Calculated properties

SevenNet-0 (machine-learned potential) predicts that U4Pd3PtAu16 (P-43m, cubic) (remark: doubtful: the cell and its end members may not have kept one structure) has an energy of mixing from UPdAu4 and UPtAu4 in the F-43m structure of -2.313 meV/atom.